Calculated properties

compound	case	functional	remark	smallest-magnitude principal value of the ⁶⁹Ga hyperfine tensor [MHz]	middle principal value of A(⁶⁹Ga) by magnitude [MHz]	⁶⁹Ga A-tensor eigenvalue of largest magnitude [MHz]
wurtzite GaN	V$_{N}$-Sc$_{Ga}$ pair, charge +2, spin 1/2, about Cs symmetry, nucleus: Ga with 4 N at 1.92 to 2.00 Å, 6.04 Å from the atom with the most spin, mean of 2 alike	HSE06	rough, as it's sensitive to the k-mesh; the isotropic part lacks core polarization	11.7	11.8	16.0